Calculated properties

Crystal & Space group & Method & Remark & Result \\
\hline
GaAl2B2N5 & R3m, No. 160 & DFT-PBEsol & - & ΔEf -0.93 eV atom⁻¹ \\
V3Mn2Pd & P4/mmm, No. 123 & DFT-PBEsol & - & V/N 12.3 Å³ per atom \\
CrPt & P4/mmm, No. 123 & DFT-PBEsol & not the ground state; without LO-TO splitting & highest Γ-point phonon frequency 220 cm⁻¹ \\
LuBiO2I2 & P4mm, No. 99 & rVV10 & without LO-TO splitting & highest Γ-point phonon frequency 461 cm⁻¹ \\